Relaxed structures from a DFT study of Fe on Ga's site at the threading edge (a-type) dislocation in GaN (P63mc)

They can include metastable forms and reference structures, such as a clean host or a free molecule. Learned potentials proposed many of the starting structures, and made any amorphous part.

The defect in the dipole's cell (FeGa339N340, net moment 5 μB), relaxed in r2SCAN:
680
Lattice="27.1075 0 -0.0001 1.6682 27.6389 -0.0003 0 0 10.3674" pbc="T T T"
Ga 19.48 0.196 0.001
Ga 22.839 0.233 0.001
Ga 16.119 0.287 0.001
Ga 26.236 0.378 0
Ga 12.718 0.481 0.001
Ga 2.538 0.552 0
Ga 5.941 0.693 0
Ga 9.314 0.666 0
Ga 7.633 3.456 -0.001
Ga 13.758 17.236 -0.001
Ga 10.707 17.379 -0.001
Ga 18.483 19.731 0.009
Ga 23.835 19.704 0.009
Ga 26.86 19.937 0.001
Ga 15.453 19.961 0.002
Ga 2.868 20.085 0
Ga 12.347 20.102 0.001
Ga 6.028 20.168 -0.001
Ga 9.197 20.174 0
Ga 24.712 22.521 0.002
Ga 17.569 22.559 0.004
Ga 28.107 22.718 -0.001
Ga 14.195 22.763 0
Ga 7.614 22.907 -0.001
Ga 10.894 22.878 -0.001
Ga 19.434 25.138 0.007
Ga 22.845 25.112 0.007
Ga 16.011 25.342 0.003
Ga 26.275 25.278 0.003
Ga 2.573 25.456 0.001
Ga 12.624 25.531 0.001
Ga 5.944 25.587 0
Ga 9.281 25.617 0
Ga 21.124 22.349 0.05
N 21.166 19.422 1.775
N 18.025 8.426 1.945
N 21.158 8.38 1.944
N 24.297 8.43 1.944
N 14.93 8.564 1.945
N 27.403 8.573 1.943
N 3.318 8.798 1.934
N 11.913 8.779 1.937
N 6.134 9.196 1.886
N 9.095 9.176 1.889
N 19.626 11.173 1.934
N 22.694 11.171 1.934
N 16.586 11.308 1.937
N 25.739 11.305 1.936
N 1.625 11.537 1.936
N 13.597 11.531 1.937
N 4.56 11.831 1.921
N 10.667 11.819 1.923
N 7.618 11.944 1.917
N 21.159 13.915 1.918
N 18.145 14.033 1.926
N 24.177 14.02 1.925
N 15.177 14.289 1.937
N 27.148 14.282 1.935
N 3.02 14.525 1.933
N 12.202 14.524 1.934
N 6.071 14.661 1.931
N 9.158 14.661 1.932
N 19.676 16.712 1.904
N 22.644 16.694 1.903
N 16.755 17.042 1.933
N 25.566 17.021 1.931
N 1.454 17.245 1.939
N 13.762 17.256 1.94
N 4.512 17.385 1.94
N 7.613 17.434 1.94
N 10.711 17.391 1.94
N 18.427 19.783 1.937
N 23.892 19.759 1.935
N 26.885 19.949 1.939
N 15.429 19.976 1.942
N 2.878 20.087 1.944
N 12.338 20.108 1.946
N 6.03 20.166 1.946
N 9.194 20.174 1.947
N 19.481 0.17 1.968
N 22.835 0.203 1.967
N 16.124 0.257 1.969
N 26.233 0.343 1.964
N 12.722 0.45 1.968
N 2.536 0.517 1.965
N 9.316 0.644 1.971
N 5.941 0.669 1.971
N 17.839 2.918 1.962
N 21.153 2.889 1.961
N 24.483 2.947 1.961
N 14.498 3.034 1.964
N 0.75 3.083 1.962
N 11.096 3.234 1.969
N 4.168 3.271 1.967
N 7.634 3.445 1.982
N 19.527 5.624 1.955
N 22.787 5.631 1.954
N 16.264 5.697 1.957
N 26.068 5.715 1.956
N 12.962 5.849 1.962
N 2.286 5.876 1.96
N 5.703 6.149 1.972
N 9.559 6.122 1.974
N 21.131 22.304 2.009
N 17.562 22.542 1.967
N 24.723 22.505 1.965
N 14.189 22.746 1.96
N 28.115 22.697 1.958
N 4.327 22.832 1.956
N 7.613 22.892 1.956
N 10.891 22.864 1.958
N 19.441 25.108 1.978
N 22.842 25.082 1.977
N 26.275 25.247 1.966
N 16.014 25.314 1.968
N 2.572 25.424 1.962
N 12.625 25.507 1.965
N 5.942 25.562 1.963
N 9.281 25.596 1.964
Ga 19.728 18.52 2.531
Ga 22.591 18.498 2.529
Ga 19.49 2.022 2.592
Ga 16.148 2.108 2.592
Ga 22.827 2.051 2.591
Ga 26.198 2.182 2.592
Ga 12.76 2.297 2.594
Ga 2.495 2.357 2.594
Ga 5.926 2.53 2.598
Ga 9.335 2.506 2.598
Ga 21.157 4.732 2.59
Ga 17.879 4.761 2.59
Ga 24.446 4.788 2.589
Ga 0.661 4.918 2.59
Ga 14.578 4.876 2.59
Ga 4.055 5.11 2.594
Ga 11.203 5.076 2.595
Ga 7.643 5.312 2.634
Ga 16.43 7.537 2.591
Ga 19.577 7.465 2.59
Ga 22.743 7.471 2.589
Ga 25.899 7.553 2.59
Ga 1.901 7.699 2.591
Ga 13.331 7.677 2.592
Ga 4.911 7.911 2.591
Ga 10.319 7.89 2.593
Ga 21.159 10.213 2.587
Ga 18.068 10.261 2.589
Ga 24.254 10.264 2.588
Ga 15.021 10.405 2.589
Ga 27.309 10.412 2.588
Ga 3.196 10.639 2.585
Ga 12.031 10.624 2.587
Ga 6.113 10.985 2.585
Ga 9.114 10.971 2.586
Ga 19.623 12.996 2.582
Ga 22.694 12.993 2.582
Ga 16.591 13.141 2.585
Ga 25.733 13.136 2.585
Ga 1.606 13.38 2.585
Ga 13.616 13.377 2.586
Ga 4.579 13.642 2.587
Ga 10.646 13.634 2.588
Ga 7.615 13.743 2.587
Ga 21.156 15.718 2.569
Ga 24.19 15.837 2.575
Ga 18.13 15.852 2.575
Ga 15.191 16.135 2.585
Ga 27.133 16.125 2.584
Ga 3.021 16.352 2.588
Ga 12.2 16.353 2.589
Ga 6.074 16.48 2.589
Ga 9.152 16.48 2.589
Ga 16.858 18.883 2.59
Ga 25.458 18.859 2.589
Ga 1.369 19.078 2.589
Ga 13.843 19.092 2.59
Ga 4.474 19.214 2.588
Ga 10.748 19.221 2.589
Ga 7.613 19.262 2.589
Ga 19.198 21.504 2.584
Ga 23.087 21.47 2.583
Ga 26.494 21.748 2.582
Ga 15.801 21.781 2.583
Ga 2.707 21.91 2.585
Ga 12.503 21.934 2.587
Ga 5.985 21.996 2.587
Ga 9.242 22.005 2.588
Ga 21.137 24.18 2.597
Ga 24.603 24.335 2.59
Ga 17.675 24.377 2.59
Ga 28.021 24.523 2.59
Ga 14.274 24.581 2.59
Ga 4.286 24.665 2.589
Ga 7.617 24.729 2.59
Ga 10.932 24.701 2.59
Ga 22.829 26.946 2.593
Ga 19.457 26.973 2.593
Ga 26.233 27.086 2.592
Ga 16.053 27.159 2.593
Ga 2.535 27.259 2.592
Ga 5.932 27.406 2.592
Ga 9.29 27.444 2.593
Ga 12.651 27.354 2.593
Ga 7.609 8.458 2.716
N 21.158 4.747 4.547
N 17.881 4.775 4.548
N 24.444 4.806 4.547
N 0.655 4.941 4.549
N 16.438 7.532 4.536
N 19.579 7.465 4.537
N 22.741 7.472 4.536
N 25.891 7.551 4.534
N 1.881 7.689 4.53
N 13.35 7.664 4.532
N 4.875 7.885 4.52
N 10.353 7.862 4.523
N 7.607 8.161 4.509
N 18.063 10.248 4.53
N 21.159 10.204 4.529
N 24.259 10.253 4.529
N 15.013 10.385 4.531
N 27.316 10.394 4.529
N 3.205 10.619 4.526
N 12.021 10.601 4.528
N 6.128 10.942 4.503
N 9.098 10.926 4.505
N 19.614 12.979 4.519
N 22.701 12.978 4.519
N 16.573 13.117 4.524
N 25.751 13.114 4.523
N 1.623 13.357 4.527
N 13.598 13.353 4.529
N 4.594 13.619 4.521
N 10.63 13.609 4.522
N 7.614 13.722 4.517
N 21.155 15.694 4.497
N 18.106 15.823 4.508
N 24.212 15.808 4.506
N 15.177 16.111 4.529
N 27.146 16.102 4.527
N 3.032 16.335 4.53
N 12.188 16.334 4.531
N 6.079 16.467 4.529
N 9.147 16.466 4.529
N 22.633 18.447 4.451
N 19.683 18.469 4.454
N 25.454 18.838 4.527
N 16.861 18.861 4.529
N 1.367 19.066 4.536
N 13.845 19.078 4.538
N 4.474 19.209 4.538
N 10.748 19.214 4.538
N 7.614 19.259 4.538
N 2.702 21.922 4.549
N 5.984 22.007 4.548
N 9.244 22.014 4.548
N 19.49 2.043 4.556
N 16.146 2.132 4.557
N 22.828 2.076 4.554
N 26.199 2.213 4.553
N 12.757 2.326 4.56
N 2.495 2.391 4.558
N 9.331 2.529 4.569
N 5.928 2.554 4.568
N 14.583 4.893 4.551
N 4.05 5.136 4.558
N 11.207 5.1 4.56
N 7.639 5.324 4.593
N 19.211 21.524 4.566
N 23.07 21.494 4.564
N 15.811 21.791 4.556
N 26.484 21.761 4.554
N 12.508 21.943 4.55
N 21.136 24.196 4.576
N 17.674 24.406 4.562
N 24.603 24.366 4.56
N 14.273 24.606 4.557
N 28.021 24.554 4.554
N 4.287 24.691 4.553
N 7.618 24.749 4.553
N 10.932 24.721 4.554
N 19.455 26.996 4.563
N 22.83 26.969 4.563
N 26.235 27.12 4.557
N 16.049 27.19 4.56
N 2.537 27.294 4.556
N 5.935 27.435 4.558
N 12.647 27.382 4.56
N 9.29 27.468 4.56
Ga 19.48 0.195 5.185
Ga 22.839 0.232 5.184
Ga 16.119 0.286 5.185
Ga 26.236 0.379 5.184
Ga 12.717 0.481 5.185
Ga 2.538 0.552 5.184
Ga 5.941 0.693 5.184
Ga 9.314 0.667 5.184
Ga 17.839 2.939 5.182
Ga 21.154 2.91 5.181
Ga 24.485 2.973 5.181
Ga 0.75 3.115 5.181
Ga 14.497 3.06 5.181
Ga 4.168 3.306 5.181
Ga 11.094 3.266 5.181
Ga 7.633 3.456 5.183
Ga 19.529 5.635 5.179
Ga 22.786 5.643 5.178
Ga 16.269 5.706 5.177
Ga 26.064 5.728 5.176
Ga 2.279 5.889 5.171
Ga 12.968 5.858 5.173
Ga 9.556 6.146 5.17
Ga 5.704 6.179 5.169
Ga 18.026 8.419 5.18
Ga 21.159 8.377 5.179
Ga 24.296 8.425 5.179
Ga 14.934 8.549 5.181
Ga 27.399 8.56 5.179
Ga 3.309 8.777 5.178
Ga 11.921 8.756 5.18
Ga 6.164 9.139 5.157
Ga 9.062 9.118 5.159
Ga 19.621 11.161 5.178
Ga 22.697 11.16 5.178
Ga 16.576 11.289 5.179
Ga 25.749 11.287 5.178
Ga 1.635 11.515 5.176
Ga 13.587 11.507 5.178
Ga 4.58 11.803 5.173
Ga 10.647 11.79 5.174
Ga 7.617 11.919 5.172
Ga 21.158 13.897 5.173
Ga 18.13 14.01 5.177
Ga 24.191 13.999 5.176
Ga 15.161 14.264 5.177
Ga 27.164 14.259 5.176
Ga 3.036 14.504 5.179
Ga 12.185 14.501 5.179
Ga 6.078 14.646 5.179
Ga 9.15 14.644 5.179
Ga 19.661 16.673 5.16
Ga 22.657 16.657 5.159
Ga 16.745 17.016 5.178
Ga 25.574 16.998 5.178
Ga 1.461 17.226 5.182
Ga 13.754 17.236 5.183
Ga 4.517 17.375 5.182
Ga 7.613 17.427 5.182
Ga 10.706 17.379 5.183
Ga 18.459 19.748 5.174
Ga 23.857 19.724 5.172
Ga 26.868 19.938 5.186
Ga 15.445 19.962 5.187
Ga 2.871 20.085 5.184
Ga 12.344 20.103 5.185
Ga 6.029 20.168 5.183
Ga 9.196 20.174 5.183
Ga 21.126 22.328 5.223
Ga 24.717 22.529 5.191
Ga 17.566 22.565 5.191
Ga 28.109 22.719 5.183
Ga 14.194 22.764 5.184
Ga 4.325 22.85 5.182
Ga 7.614 22.907 5.183
Ga 10.893 22.878 5.183
Ga 19.435 25.135 5.191
Ga 22.845 25.11 5.19
Ga 16.01 25.344 5.187
Ga 26.276 25.281 5.187
Ga 2.573 25.456 5.184
Ga 12.623 25.532 5.184
Ga 5.944 25.587 5.183
Ga 9.281 25.617 5.184
Ga 21.165 19.18 5.295
N 26.233 0.343 7.148
N 2.536 0.517 7.149
N 17.839 2.918 7.146
N 21.153 2.889 7.144
N 24.483 2.947 7.144
N 14.498 3.034 7.148
N 0.75 3.083 7.145
N 19.527 5.625 7.138
N 22.787 5.631 7.138
N 16.264 5.697 7.141
N 26.068 5.716 7.14
N 12.962 5.849 7.146
N 2.286 5.876 7.144
N 18.025 8.426 7.128
N 21.158 8.38 7.128
N 24.297 8.43 7.127
N 14.93 8.564 7.128
N 27.403 8.573 7.127
N 3.318 8.798 7.118
N 11.913 8.779 7.121
N 6.134 9.196 7.07
N 9.095 9.176 7.073
N 19.626 11.174 7.118
N 22.694 11.172 7.117
N 16.586 11.308 7.121
N 25.739 11.305 7.12
N 1.625 11.537 7.119
N 13.597 11.531 7.121
N 4.56 11.831 7.104
N 10.667 11.819 7.106
N 7.618 11.943 7.101
N 21.159 13.916 7.102
N 18.145 14.034 7.111
N 24.177 14.022 7.109
N 15.177 14.289 7.12
N 27.148 14.282 7.119
N 3.02 14.525 7.117
N 12.202 14.524 7.118
N 6.071 14.661 7.115
N 9.158 14.66 7.116
N 19.677 16.714 7.078
N 22.643 16.694 7.076
N 16.756 17.041 7.119
N 25.564 17.021 7.118
N 1.453 17.245 7.122
N 13.763 17.256 7.124
N 4.512 17.385 7.123
N 7.613 17.434 7.124
N 10.711 17.391 7.124
N 21.168 19.48 7.087
N 18.424 19.78 7.103
N 23.895 19.755 7.101
N 26.887 19.949 7.125
N 15.428 19.976 7.127
N 2.878 20.087 7.128
N 12.337 20.107 7.13
N 6.03 20.166 7.13
N 9.194 20.174 7.131
N 14.19 22.746 7.144
N 28.114 22.696 7.142
N 4.327 22.832 7.14
N 7.613 22.891 7.14
N 10.891 22.864 7.142
N 2.571 25.424 7.146
N 12.625 25.507 7.149
N 5.942 25.562 7.147
N 9.281 25.596 7.148
N 19.481 0.171 7.152
N 22.835 0.203 7.15
N 16.123 0.258 7.152
N 12.722 0.449 7.152
N 9.316 0.644 7.155
N 5.941 0.669 7.154
N 11.096 3.234 7.152
N 4.168 3.271 7.151
N 7.634 3.445 7.165
N 5.703 6.149 7.156
N 9.559 6.122 7.157
N 21.131 22.318 7.181
N 17.567 22.54 7.155
N 24.717 22.501 7.154
N 19.44 25.111 7.161
N 22.842 25.085 7.161
N 26.274 25.246 7.151
N 16.015 25.314 7.153
Ga 19.711 18.517 7.741
Ga 22.61 18.492 7.739
Ga 23.056 21.453 7.749
Ga 19.49 2.023 7.775
Ga 16.147 2.109 7.776
Ga 22.827 2.052 7.775
Ga 26.198 2.181 7.776
Ga 12.76 2.296 7.778
Ga 2.494 2.357 7.778
Ga 5.926 2.53 7.781
Ga 9.335 2.506 7.782
Ga 21.157 4.732 7.773
Ga 17.878 4.762 7.774
Ga 24.446 4.788 7.773
Ga 0.661 4.918 7.774
Ga 14.578 4.876 7.774
Ga 4.055 5.11 7.778
Ga 11.203 5.076 7.779
Ga 7.643 5.312 7.818
Ga 16.43 7.537 7.775
Ga 19.577 7.465 7.773
Ga 22.743 7.471 7.773
Ga 25.899 7.553 7.774
Ga 1.901 7.699 7.775
Ga 13.331 7.677 7.776
Ga 4.911 7.911 7.775
Ga 10.319 7.89 7.777
Ga 21.159 10.213 7.771
Ga 18.068 10.262 7.773
Ga 24.254 10.264 7.772
Ga 15.022 10.406 7.773
Ga 27.309 10.413 7.772
Ga 3.196 10.639 7.769
Ga 12.031 10.624 7.77
Ga 6.113 10.985 7.769
Ga 9.114 10.971 7.77
Ga 19.623 12.996 7.767
Ga 22.694 12.994 7.766
Ga 16.592 13.142 7.77
Ga 25.733 13.137 7.769
Ga 1.606 13.38 7.768
Ga 13.616 13.378 7.769
Ga 4.579 13.642 7.771
Ga 10.646 13.634 7.772
Ga 7.615 13.743 7.771
Ga 21.156 15.721 7.754
Ga 24.186 15.838 7.765
Ga 18.134 15.854 7.766
Ga 15.191 16.135 7.77
Ga 27.133 16.124 7.768
Ga 3.02 16.352 7.772
Ga 12.2 16.353 7.773
Ga 6.074 16.48 7.773
Ga 9.152 16.48 7.773
Ga 16.862 18.886 7.772
Ga 25.455 18.862 7.77
Ga 1.369 19.078 7.773
Ga 13.843 19.092 7.774
Ga 4.474 19.214 7.772
Ga 10.748 19.221 7.773
Ga 7.613 19.262 7.773
Ga 19.221 21.491 7.752
Ga 26.489 21.748 7.764
Ga 15.805 21.781 7.766
Ga 2.706 21.909 7.769
Ga 12.504 21.934 7.77
Ga 5.985 21.996 7.771
Ga 9.242 22.005 7.772
Ga 21.137 24.184 7.774
Ga 24.6 24.331 7.773
Ga 17.678 24.374 7.774
Ga 28.02 24.523 7.773
Ga 14.274 24.58 7.774
Ga 4.286 24.665 7.773
Ga 7.617 24.728 7.774
Ga 10.932 24.701 7.774
Ga 22.83 26.947 7.776
Ga 19.456 26.974 7.776
Ga 26.232 27.085 7.776
Ga 16.053 27.159 7.776
Ga 2.534 27.259 7.776
Ga 5.932 27.406 7.776
Ga 9.29 27.444 7.776
Ga 12.652 27.354 7.776
Ga 7.609 8.458 7.9
N 22.609 18.441 9.644
N 19.711 18.467 9.647
N 19.49 2.043 9.74
N 16.146 2.132 9.74
N 22.829 2.076 9.738
N 26.198 2.212 9.737
N 12.757 2.326 9.743
N 2.495 2.39 9.742
N 21.158 4.747 9.731
N 17.881 4.775 9.732
N 24.444 4.806 9.731
N 0.655 4.941 9.732
N 14.583 4.893 9.735
N 4.05 5.136 9.742
N 11.207 5.1 9.744
N 16.438 7.532 9.72
N 19.579 7.465 9.721
N 22.741 7.472 9.72
N 25.891 7.551 9.718
N 1.881 7.689 9.714
N 13.35 7.664 9.716
N 4.874 7.885 9.704
N 10.353 7.862 9.707
N 7.607 8.161 9.693
N 18.063 10.249 9.714
N 21.159 10.204 9.713
N 24.259 10.253 9.713
N 15.014 10.386 9.714
N 27.316 10.395 9.713
N 3.204 10.619 9.709
N 12.021 10.602 9.712
N 6.128 10.943 9.686
N 9.099 10.926 9.689
N 19.615 12.979 9.703
N 22.7 12.977 9.702
N 16.576 13.12 9.709
N 25.748 13.116 9.707
N 1.622 13.358 9.711
N 13.6 13.354 9.713
N 4.594 13.619 9.704
N 10.631 13.609 9.706
N 7.614 13.722 9.701
N 21.155 15.693 9.679
N 18.123 15.83 9.697
N 24.197 15.814 9.695
N 15.183 16.112 9.713
N 27.141 16.103 9.711
N 3.03 16.335 9.713
N 12.191 16.335 9.715
N 6.078 16.467 9.713
N 9.148 16.466 9.713
N 25.439 18.841 9.712
N 16.877 18.865 9.715
N 1.361 19.066 9.721
N 13.851 19.078 9.722
N 4.472 19.209 9.722
N 10.75 19.214 9.722
N 7.614 19.259 9.722
N 19.235 21.513 9.744
N 23.038 21.477 9.743
N 15.814 21.791 9.739
N 26.479 21.76 9.737
N 2.701 21.922 9.733
N 12.51 21.942 9.734
N 5.984 22.007 9.731
N 9.245 22.014 9.732
N 17.678 24.401 9.746
N 24.598 24.36 9.744
N 14.274 24.605 9.74
N 28.019 24.553 9.738
N 4.287 24.69 9.737
N 7.618 24.749 9.737
N 10.932 24.721 9.738
N 19.454 26.997 9.747
N 22.83 26.97 9.746
N 26.233 27.118 9.74
N 16.049 27.189 9.743
N 2.537 27.293 9.739
N 5.935 27.434 9.742
N 12.648 27.381 9.744
N 9.29 27.468 9.743
N 9.331 2.529 9.752
N 5.928 2.554 9.752
N 7.639 5.323 9.777
N 21.136 24.203 9.759
Ga 6.164 9.14 10.341
Ga 9.062 9.118 10.343
Fe 21.17 19.488 10.319
Ga 17.839 2.939 10.365
Ga 21.154 2.91 10.365
Ga 24.485 2.973 10.364
Ga 0.75 3.114 10.364
Ga 14.497 3.06 10.365
Ga 4.168 3.306 10.364
Ga 11.094 3.266 10.365
Ga 19.529 5.635 10.362
Ga 22.787 5.643 10.362
Ga 16.268 5.706 10.361
Ga 26.064 5.728 10.359
Ga 2.279 5.889 10.355
Ga 12.968 5.859 10.357
Ga 9.556 6.146 10.353
Ga 5.704 6.179 10.352
Ga 18.026 8.42 10.363
Ga 21.159 8.377 10.362
Ga 24.296 8.425 10.362
Ga 14.934 8.549 10.364
Ga 27.399 8.561 10.363
Ga 3.309 8.777 10.361
Ga 11.921 8.756 10.363
Ga 19.622 11.161 10.362
Ga 22.697 11.16 10.361
Ga 16.577 11.291 10.363
Ga 25.748 11.289 10.362
Ga 1.635 11.515 10.36
Ga 13.588 11.508 10.361
Ga 4.579 11.803 10.357
Ga 10.647 11.79 10.358
Ga 7.617 11.919 10.356
Ga 21.158 13.9 10.355
Ga 18.135 14.016 10.359
Ga 24.187 14.004 10.359
Ga 15.163 14.265 10.361
Ga 27.162 14.26 10.36
Ga 3.035 14.504 10.362
Ga 12.186 14.501 10.363
Ga 6.077 14.646 10.362
Ga 9.151 14.645 10.363
Ga 19.685 16.701 10.352
Ga 22.635 16.682 10.352
Ga 16.756 17.015 10.359
Ga 25.565 16.996 10.358
Ga 1.458 17.226 10.366
Ga 4.516 17.375 10.366
Ga 7.613 17.427 10.366
Ga 4.324 22.85 10.366
